Compound & Space group & Case & Theory & Remark & Result \\
\hline
In4NP2As & Cm & (010) surface, 10.1 Å film & r²SCAN & - & avg. NN distance r$_{NN}$ 2.348 Å; z$_{max}$ − z$_{min}$ of the slab's atomic positions 9.095 Å; separation of the closest pair of atoms 2.072 Å \\
LaAu3 & P63/mmc & - & PET-OMat-S (machine-learned potential) & - & elastic tensor component C$_{44}$ 34.30 GPa; Poisson's ratio from the Hill-averaged bulk and shear moduli 0.386; v$_{L}$ (polycrystal) 2.876 km/s; isotropic aggregate V$_{S}$ 1.239 km/s; Debye temperature from elastic constants 146.3 K \\
AgCuHgGeS4 & I-4 & - & HSE06 & - & theoretical largest gap near E$_{F}$ 1.050 eV; theoretical energy gap between occupied and unoccupied states 1.050 eV \\
orthorhombic Mo9 Nb1 Ta2 & Immm & - & PBEsol & - & bulk modulus 262 GPa \\
monoclinic Al6 Pt1 Rh5 & C2/m & Zn substitutional on Al (next to 6 Al, 1 Pt and 7 Rh), 1 in 18 & PBEsol & - & ΔE$_{sub}$ 0.86 eV \\
Sc4GaGeC2 & P-6m2 & (11-20) surface, 4.9 Å film & PBEsol & - & E$_{vac}$ − E$_{F}$ 3.20 eV \\
trigonal Hf1 Pt2 S3 Se3 & P3m1 & neutral missing Se atom (site 1 of 3), 36-atom cell & r²SCAN+D3(BJ) & - & average outward displacement of the defect's nearest neighbors -0.001 Å; maximum host-atom displacement Δr$_{max}$ 0.086 Å \\
orthorhombic Ca2 P1 Pt1 & Amm2 & (0 1 0) facet, 6.4 Å film & HSE06 & - & theoretical band-gap energy 0.00 eV \\
orthorhombic Ag2 Ca1 F8 Ge1 & Cmmm & (0 1 0) facet, 7.6 Å film & LDA & - & ionization potential 6.62 eV \\
monoclinic Pb5 Se1 Sn1 Te5 & Pm & - & HSE06 & - & lattice constant a 7.895 Å; cell length b 4.547 Å; c lattice constant 11.19 Å; crystal density 7.737 g/cm³; avg. NN distance r$_{NN}$ 3.094 Å; β angle of the conventional unit cell 90.39 deg \\
tetragonal Pd1 Sc2 Si2 & P4/mbm & (1 0 0) facet, 6.3 Å film & HSE06 & - & E$_{vac}$ − E$_{F}$ 3.77 eV \\
triclinic In2 S2 Se2 Zn1 & P1 & P substitutional on Se (site 2 of 2), 1 in 10 & PET-OMat-S (machine-learned potential) & - & ΔE$_{sub}$ 1.81 eV \\
rhombohedral Co1 F6 In1 & R-3 & neutral missing Co atom, 32-atom cell & r²SCAN & doubtful: the cells may differ in a second way, such as a distortion that only some of them made, so their differences needn't come from the stated change & DOS near E$_{F}$ (about ±0.4 eV) 0.544 states/eV per atom \\
monoclinic C1 Ge2 Si4 Sn1 & Cm & - & GFN1-xTB (tight binding) & doubtful: it relaxed to a cell whose proportions differ from the given one's by over 8% & ΔE$_{mix}$ vs. Cm Si$_{4}$CGe$_{3}$ and Cm Si$_{4}$CSn$_{3}$ 46.37 meV atom⁻¹ \\
hexagonal In1 Sc1 Zr1 & P6$_{3}$/mmc & - & HSE06 & doubtful: the cells may differ in a second way, such as a distortion that only some of them made, so their differences needn't come from the stated change & DOS near E$_{F}$ (about ±0.2 eV) 1.127 states/eV per atom \\
monoclinic Ca3 Ni6 Pd2 Pt1 & C2/m & - & r²SCAN & - & DOS near E$_{F}$ (about ±0.4 eV) 0.743 states/eV per atom; spin polarization near the Fermi level -46.53 %; largest atomic spin magnetic moment 0.509 μ_B \\